| Formula | Symmetry | Functional | Isotropic shear modulus μ (Hill approximation) [GPa] | E_Hill [GPa] | VRH Poisson's ratio | Isotropic aggregate VP [km s⁻¹] | Transverse sound velocity vt of the polycrystalline aggregate [km s⁻¹] |
|---|---|---|---|---|---|---|---|
| monoclinic silver indium gallium oxide Ag2InGaO4 | P2/m | r2SCAN+D4 | 38.57 | 106.2 | 0.377 | 5.185 | 2.302 |